DFT results

r2SCAN+rVV10 run on PaHICl (R3m) finished: wavelength of the dip in reflectivity = 590 nm, minimum reflectance of the dip = 8 %
r2SCAN run on SrNi5Ge3 (Cmcm) finished: volume-normalized absorption cross section of a small nanosphere in water (400–700 nm) = 23 μm²/μm³, volume-normalized absorption cross section of a small nanosphere in water (700–1350 nm) = 5.0 μm²/μm³
r2SCAN run on Sr2AgIn8 (P4/mmm) finished: density of states at the Fermi level = 0.50 per eV per atom
r2SCAN+rVV10 run on Rb2InBiH (P2_1/m) finished: minimum indium–hydrogen bond distance d_min = 1.91 Å, minimum rubidium–hydrogen bond distance d_min = 2.70 Å, minimum indium–bismuth bond distance d_min = 3.05 Å
r2SCAN+rVV10 shifted to the HSE06 gap run on ZnGaAlTe3Se (P1) finished: calculated optical absorption onset relative to Eg = 0.40 eV, optical absorption edge at 10 μm⁻¹ (direct transitions only) = 2.85 eV, direct absorption coefficient at 589 nm = 0.00 per μm, ideal solar cell efficiency for a 0.5 μm thick absorber with direct absorption only = 9.7 %
r2SCAN run on GaZr4N2S (P-6m2) finished: number of electrons in occupied 2p states per N atom = 4.0, DOS-weighted average of E − EF over occupied N 2p states = -5.55 eV, number of electrons in occupied 3p states per S atom = 4.6, DOS-weighted average of E − EF over occupied S 3p states = -5.65 eV
r2SCAN run on Ga2O3 (Ia-3) finished: ΔEf = -2.1 eV per atom; vs experimental value: Ga2O3 (β, C2/m): formation enthalpy -260.3 kcal/mol (298 K)
r2SCAN with spin–orbit coupling run on Cs8Sb2Se (Immm) finished: spin-orbit-induced spin splitting in the valence band = 0.00 meV, spin-splitting parameter α of the valence band = 0.00 eV Å, spin-orbit-induced spin splitting in the conduction band = 0.00 meV, conduction-band spin-splitting constant α = 0.00 eV Å
r2SCAN+rVV10 run on BaRhBiSb (Cmcm) finished: imaginary dielectric function ε2 (interband only) at 3 eV = 7.4, imaginary dielectric function ε2 (interband only) at 5 eV = 9.4
r2SCAN run on Np2Co2In (P4/mbm) finished: ε1 at 633 nm = -2.1, ε2 at 633 nm = 23
r2SCAN run on Co3Ga2Al2 (R-3m) finished: Ga-site Vzz = -5.37 ×10²¹ V/m², asymmetry parameter of the electric field gradient at Ga = 0.17, Ga NQCC (absolute value) = 22.2 MHz, highest nuclear quadrupole resonance frequency of gallium = 11.1 MHz, Al-site Vzz = 1.66 ×10²¹ V/m², asymmetry parameter of the electric field gradient at Al = 0.01
r2SCAN with spin–orbit coupling run on C34H20F4O2 (P-1) finished: spin-orbit-induced spin splitting in the valence band = 0.00 meV, spin-splitting parameter α of the valence band = 0.00 eV Å, spin-orbit-induced spin splitting in the conduction band = 0.00 meV, conduction-band spin-splitting constant α = 0.00 eV Å
r2SCAN run on Sr3In (P4/mmm) finished: log-log slope of magnetic moment versus volume = -0.47, incompressibility K = 17.9 GPa
HSE06 run on Sr3Mg2As4 (C2/m) finished: calculated smallest valence-to-conduction band separation at the same k-point = 0.09 eV, calculated electronic band gap Eg with SOC included = 0.00 eV
r2SCAN+rVV10 run on C5H4O3N2 (Cmc2_1) (remark: elastically unstable) finished: C11 = 28.7 GPa, C12 = 6.4 GPa, C13 = 3.0 GPa, C22 = 96.4 GPa, C23 = 11.3 GPa, C33 = 84.2 GPa
r2SCAN run on Ba2Pd4GaAs3 (P-4m2) finished: unscreened Drude plasma frequency ħω_p = 3.89 eV, minimum principal-axis bare plasma energy ħω_p,min = 2.33 eV, lowest plasmon energy ħω_pl = 12.46 eV, −Re(ε)/Im(ε) at a wavelength of 633 nm = 0.44, solar energy absorption of an opaque layer = 43 %, visible transmittance T_vis at a film thickness of 10 nm = 48 %